DFT results

Compound & Symmetry & Case & Functional & Atomic volume [Å³ per atom] \\
\hline
Sn5C4O & Immm & +3% biaxial strain in the (001) plane & DFT (PBEsol) & 14.3 \\
Al$_{3}$Eu$_{3}$Ge$_{2}$SiZn$_{6}$ & #5 & - & DFT (PBEsol) & 18.4 \\